First-principles data

Calculations on Co4Ir8MoTa3 (space group Cm) with BLYP (remark: doubtful: it includes the strain energy of another functional's geometry) yield an energy of mixing from TaIr2Co and MoIr2Co in the Ama2 structure of -6.166 meV/atom.